DFT results

formula, symmetry, system, method, remark, result, expt.
ζ′-Au5Sn, -, "Vac_Sn⁰ defect, 24-atom cell, Sn-rich", DFT-PBEsol, doubtful, formation energy 1.4 eV, -
GeSi5N8, Pm, "C_N defect (site 7 of 8), 12.5% C", DFT-PBEsol, -, net μ_spin per cell 1 μB; highest spin moment of any atom 0.341 μB, -
B20 iron monosilicide, -, -, r²SCAN+rVV10, -, V/N 11 Å^3/atom, -
Rb2OsBr6, Fm-3m, -, CHGNet 0.3.0 (machine-learned potential), -, V/N 34 Å^3/atom, -
tungsten diarsenide(100) surface, C2/m, 8.0 Å film, PET-OMat-S (machine-learned potential), -, E_surf 1.1 J m⁻², -
ScVGe2Si2, Amm2, -, MACE-MPA-0 (machine-learned potential), -, V/N 16 Å^3/atom, -
Ti2SiGe(100) surface, C2/m, 8.7 Å film, WC, doubtful: it includes the strain energy of another functional's geometry, E_surf 1.2 J m⁻², -
Ba3Sr3P4O16, C2/m, "Cl substituting for O (site 1 of 6), 1 in 16", DFT-PBEsol, -, substitution energy E_sub 4.6 eV, -
Ir2Pd3, Immm, -, MACE-MPA-0 (machine-learned potential), -, V/N 15 Å^3/atom, -
Ge4Si3, R3m, "Vac_Ge⁰ defect (site 1 of 8), 42-atom cell, Ge-rich", rev-vdW-DF2, doubtful: it includes the strain energy of another functional's geometry, formation energy 1.9 eV, -
Zr3Ge3N8, R3, "neutral N vacancy (next to 1 Ge and 2 Zr), 28-atom cell, from the pure elements", DFT-PBE, -, formation energy 2.2 eV, -
Mg, R-3m, -, DFT-PBE, -, lattice constant a 3.184 Å; cell length c 23.50 Å, -
CrBr3, R-3, "sheet, 1 layer", DFT (LDA), -, CBM depth below vacuum 4.8 eV, -
Pt2Ni3(100) surface, C2/m, 11.2 Å film, DFT-PBE, -, mean nearest-neighbour (NN) spacing 2.565 Å; extent of the slab's atomic coordinates along the surface normal 10.22 Å; minimum interatomic distance 2.536 Å, -
Hf3Zr3C4N2, P321, -, optB88-vdW, doubtful: it includes the strain energy of another functional's geometry, formation energy per atom -1.3 eV atom⁻¹, -
CoCuAl2, P4/mmm, "neutral Al-on-Cu antisite, 32-atom cell, from the pure elements", DFT-r2SCAN, doubtful: it includes the strain energy of another functional's geometry, formation energy 0.7 eV, -
As2Sb2S3Te3, P-1, -, PBE+D3(BJ), -, V/N 26 Å^3/atom, -
SiO2, C2221, "(110) surface, 4.4 Å film", DFT-PBEsol, -, VBM depth below vacuum 8.4 eV, SiO2 (amorphous): ionisation energy 9.4 eV
TaNb3C3, R3m, "tantalum-site vanadium, 1 in 4", DFT-r2SCAN, -, D(E) averaged from about 0.4 eV below to about 0.4 eV above EF 0.354 states/eV per atom, -
C54 titanium disilicide(010) surface, -, 8.2 Å film, DFT-PBEsol, -, D(E) averaged from about 0.2 eV below to about 0.2 eV above EF 0.542 states/eV per atom, -
HfGeO4, P21/c, -, DFT (LDA), doubtful: it includes the strain energy of another functional's geometry, formation energy per atom -2.9 eV atom⁻¹, -
Ta2NbN3, P3, "Mo_Nb defect (3-fold site), 1 in 6", DFT-r2SCAN, -, D(E) averaged from about 0.4 eV below to about 0.4 eV above EF 0.151 states/eV per atom, -
AlPb(100) surface, C2/m, 5.3 Å film, MACE-MPA-0 (machine-learned potential), -, E_surf 0.4 J m⁻², -
rutile tin dioxide(101) surface, P42/mnm, 10.8 Å film, r²SCAN+D3(BJ), -, VBM depth below vacuum 7.5 eV, SnO2 (P42/mnm): ionisation energy 8.6 eV